Computed values

Compound	Symmetry	System	Method	Remark	Result
4H-SiC	-	substitutional O on the C site complexed with substitutional B on the Si site (O_C–B_Si), 4H polytype, charge +1, Cs symmetry, atom: the defect's B, with 3 C as neighbours	DFT (r2SCAN)	-	on-site force constant (stiffest axis, with all other atoms held) 23.2 eV/Å²; on-site force constant (middle axis, with all other atoms held) 22.8 eV/Å²; on-site force constant (softest axis, with all other atoms held) 15.7 eV/Å²
GaN	-	substitutional Mg on the Ga site complexed with substitutional In on the Ga site (Mg_Ga–In_Ga), charge -1, Cs symmetry, atom: the defect's Mg, with 4 N as neighbours	DFT (r2SCAN)	-	on-site force constant (stiffest axis, with all other atoms held) 14.9 eV/Å²; on-site force constant (middle axis, with all other atoms held) 14.1 eV/Å²; on-site force constant (softest axis, with all other atoms held) 13.6 eV/Å²
ferroelectric orthorhombic HfO₂	-	substitutional C on the O site complexed with substitutional C on the O site (C_O–C_O), charge -2, at a 3-fold site of O and a 4-fold site of O, C1 symmetry, atom: one of the defect's two C, with 1 C, 4 Hf and 1 O as neighbours	DFT (r2SCAN)	-	on-site force constant (stiffest axis, with all other atoms held) 30.0 eV/Å²; on-site force constant (middle axis, with all other atoms held) 20.7 eV/Å²; on-site force constant (softest axis, with all other atoms held) 8.51 eV/Å²
ZrSiO4	I41/amd	P on Si's site next to interstitial H, charge -2, C1 symmetry, atom: the defect's H, with 1 P as neighbours	DFT (r2SCAN)	the structure may be metastable in r2SCAN	on-site force constant (stiffest axis, with all other atoms held) 23.5 eV/Å²; on-site force constant (middle axis, with all other atoms held) 8.19 eV/Å²; on-site force constant (softest axis, with all other atoms held) 1.63 eV/Å²; harmonic zero-point energy with H less that with D 83 meV